{"compound": "[Hf(C2H4NO2)(OH)2(H2O)3]+ (solvent: water)", "system": "pentagonal bipyramidal, singlet, ligand bound by 1 amine N and 1 carboxyl O; ligand, in any protonation state: glycinate", "method": "B3LYP-D4/C-PCM with 12 explicit outer waters", "mean bond length from Hf to the ligand's carboxyl O [Å]": 2.155, "mean bond length from Hf to the ligand's amine N [Å]": 2.376, "mean bond length from Hf to hydroxide [Å]": 2.053, "mean bond length from Hf to water [Å]": 2.243, "number of hydrogen bonds donated to the outer waters": 6, "number of hydrogen bonds accepted from the outer waters": 4}